Simulation summary

reaction Rh(hfac)(CO)2* + O* → Rh(hfac)(CO)* + CO2* on Rh(211) precovered with 5.6 O per nm², 1.78 nm² cell, hfac: hexafluoroacetylacetonate by RPBE//rev-vdW-DF2 (remark: the layer rearranges into a higher form than its reference, and a lower one may exist; the barrier may be too high, as the path starts above the reactants' lowest state; the barrier may be too low, as DFT didn't follow the whole path) => activation barrier from the separately adsorbed reactants 2.32 eV
the reaction Ru(acac)2* + O* → Ru(acac)* + CH3C(O)2CHC(CH3)O* on Ru(10-11), acac: acetylacetonate by rev-vdW-DF2 (remark: this method missed its lab check; the path may rise further; a much lower path may exist; only an estimate, as no saddle converged) => activation barrier from the separately adsorbed reactants 2.36 eV
the reaction CH3OH* + Cl* → CH3O* + HCl* on Mo(110) precovered with 5.3 Cl per nm², 1.12 nm² cell by rev-vdW-DF2 (remark: this method missed its lab check on clean surfaces' barriers; the layer rearranges into a higher form than its reference, and a lower one may exist) => activation barrier from the separately adsorbed reactants 0.92 eV